{"formula": "Co3S4", "sg": "I41/amd", "case": "neutral Co interstitial, 28-atom cell", "xc": "PBEsol", "density of states within about 0.4 eV of the Fermi energy [states/eV per atom]": 0.570}
{"formula": "Chevrel-phase Mo6InSe8", "sg": "R-3", "case": "Br substituting for Se (3-fold site), 1 in 16", "xc": "GFN1-xTB (tight binding)", "density of states within about 0.4 eV of the Fermi energy [states/eV per atom]": 0.687}
{"formula": "monoclinic Li₂Ga₂AlSn", "sg": "Cm, #8", "xc": "PBE", "density of states within about 0.4 eV of the Fermi energy [states/eV per atom]": 0.288}
{"formula": "cubic ordered Ta₀.₅Nb₀.₅Co₃", "sg": "Fm3̄m, #225", "xc": "r2SCAN+rVV10", "density of states within about 0.4 eV of the Fermi energy [states/eV per atom]": 0.837}
{"formula": "monoclinic GeSi₄C₄Sn", "sg": "Cm, #8", "case": "point defect V_C[0] (site 1 of 4), 30-atom cell", "xc": "PBE", "density of states within about 0.4 eV of the Fermi energy [states/eV per atom]": 0.185}
{"formula": "tetragonal ordered Fe₂As₀.₅P₀.₅", "sg": "P4mm, #99", "case": "point defect Ge_As, 1 in 4", "xc": "PBE", "remark": "not the ground state", "density of states within about 0.4 eV of the Fermi energy [states/eV per atom]": 0.999, "net spin magnetization integrated over the cell [Bohr magnetons]": 25.04, "maximum spin magnetic moment on a single atom [Bohr magnetons]": 2.216}
{"formula": "tetragonal Ni₃Ag₃Sn₂", "sg": "P4̄m2, #115", "case": "point defect Fe_Ni (site 2 of 3), 16.7% Fe", "xc": "PBE", "density of states within about 0.4 eV of the Fermi energy [states/eV per atom]": 0.589, "spin polarization around the Fermi energy [%]": -12.68, "net spin magnetization integrated over the cell [Bohr magnetons]": 2.339, "maximum spin magnetic moment on a single atom [Bohr magnetons]": 2.349}
{"formula": "trigonal ordered Sn₀.₅Ge₀.₅", "sg": "P3m1, #156", "case": "point defect V_Sn[0] (site 3 of 3), 24-atom cell", "xc": "PBEsol", "remark": "doubtful", "density of states within about 0.4 eV of the Fermi energy [states/eV per atom]": 0.330}
{"formula": "CsCl-type rhodium aluminide", "case": "point defect Ir_Rh, 1 in 16", "xc": "r2SCAN+SOC", "density of states within about 0.4 eV of the Fermi energy [states/eV per atom]": 0.279}
{"formula": "NbW₂S₆", "case": "atomically thin sheet", "xc": "optB88-vdW", "density of states within about 0.4 eV of the Fermi energy [states/eV per atom]": 0.321}
{"formula": "rhombohedral NiCuAl₅", "sg": "R3m, #160", "case": "point defect V_Al[0] (site 3 of 5), 28-atom cell", "xc": "PBEsol", "density of states within about 0.4 eV of the Fermi energy [states/eV per atom]": 0.410}
{"formula": "V3GeN", "sg": "Cmcm", "xc": "LDA", "density of states within about 0.4 eV of the Fermi energy [states/eV per atom]": 0.812}
{"formula": "trigonal Pt₂Ga₃", "sg": "P3̄m1, #164", "case": "point defect Gaᵢ[0], 30-atom cell", "xc": "r²SCAN", "density of states within about 0.4 eV of the Fermi energy [states/eV per atom]": 0.227}
{"formula": "rhombohedral Al₂NP", "sg": "R3̄m, #166", "case": "point defect P_Al[0], 28-atom cell", "xc": "PBEsol", "density of states within about 0.4 eV of the Fermi energy [states/eV per atom]": 0.194}
{"formula": "trigonal SnPtSe₄", "sg": "P3̄m1, #164", "case": "point defect Cl_Se (next to 3 Pt), 1 in 16", "xc": "PBE", "remark": "doubtful", "density of states within about 0.4 eV of the Fermi energy [states/eV per atom]": 0.244}
{"formula": "AgAl", "sg": "Pmmn", "case": "neutral Al vacancy, under -1.2% of biaxial strain in the (010) plane, 32-atom cell", "xc": "PBE", "density of states within about 0.4 eV of the Fermi energy [states/eV per atom]": 0.271}